Q: What does rigid-ion Morse (force field) give for MgAl2TiO6 (P-3m1, trigonal)?
A: The stiffness matrix element C44 is 72.32 GPa and the Hill-averaged Poisson ratio is 0.270.

Experimentally, VC (Fm-3m) has a Poisson's ratio of 0.22 (298 K).
Task: estimate the MACE-MPA-0 (machine-learned potential) result for VC (P-6m2, hexagonal).
Answer: stiffness matrix element C44 76.18 GPa, Hill-averaged Poisson ratio 0.332, polycrystalline longitudinal sound velocity 9.111 km s⁻¹, polycrystalline transverse sound velocity 4.573 km s⁻¹ and Debye temperature Θ_D from the average sound velocity 722.5 K